| formula | symmetry | case | method | result |
|---|---|---|---|---|
| TiLiNS | P4/nmm | no spin | DFT (r2SCAN) | atomic volume 15.8 Å3/atom |
| Ga2Si4O11 | P-1 | - | DFT (r2SCAN) | calculated min. direct gap 4.79 eV |